Calculated properties

DFT (PBE) predicts that S<sub>6</sub>SnTa<sub>3</sub> [P6<sub>3</sub>/mcm] (biaxially strained by -3% in the (0001) plane, cell otherwise fixed) has a ⟨d<sub>NN</sub>⟩ of 2.495 Å, a minimum first-shell coordination distance d<sub>min</sub> of Ta of 2.457 Å and a maximum first-shell Ta–neighbour separation r<sub>max</sub> of 2.479 Å.